First-principles data

| Crystal | Symmetry | System | Functional | Remark | Result |
|---|---|---|---|---|---|
| AlN (aluminium nitride) | - | substitutional vanadium on the Al site, net spin 2 μB at charge 0 and 3 μB at charge -1 | HISS | such values missed their lab check | emission linewidth at 0 K for hole capture by the -1 charge state 0.66 eV |
| 4H-carborundum | - | Ga_Si-V_Si associate, on the hexagonal site of Si and the hexagonal site of Si, net spin 2 μB at charge -1 and 3 μB at charge -2 | HISS | the same atoms are lower as another defect; the spin is unsure; may be a broken-symmetry spin state; the pair isn't bound at some charges; such values missed their lab check | PL FWHM (0 K, electron capture, initial charge -1) 0.33 eV; emission linewidth at 0 K for hole capture by the -2 charge state 0.34 eV |
| diamond cubic Si | Fd-3m | Sb on Si's site next to interstitial Si, net spin 0 μB at charge +1 and 1 μB at charge 0, in a metastable form at charge +1 | HSE06 | it has rearranged away from the named sites; such values missed their lab check | PL FWHM (0 K, electron capture, initial charge +1) 0.06 eV; emission linewidth at 0 K for hole capture by the 0 charge state 0.05 eV |